DFT results

monoclinic HfO2, oxygen vacancy defect next to a substitutional tin impurity at the hafnium site (VO–SnHf), charge +1, spin 1/2, on the O site with 3 Hf at a mean 2.08 Å, about C1 symmetry, nucleus: O with 2 Hf at 2.01 to 2.07 Å and 1 Sn at 2.17 Å, 2.17 Å from the atom with the most spin | r2SCAN on HSE06 geometries (remark: this charge is never the stable one) | quadrupole coupling eQVzz/h of ¹⁷O -2.51 MHz | net spin on the atom (in its Voronoi cell) 0.116 electrons
alpha-quartz SiO2 (P3221), copper interstitial next to a substitutional carbon impurity at the silicon site (Cu_{i}–C_{Si}), charge +2, spin 1/2, about C1 symmetry, nucleus: O with 1 Si at 1.61 Å and 1 Cu at 1.80 Å, 1.8 Å from the atom with the most spin | DD-PBE0 on HSE06 geometries (remark: the sign means little, as η is near 1) | quadrupole coupling eQVzz/h of ¹⁷O -4.01 MHz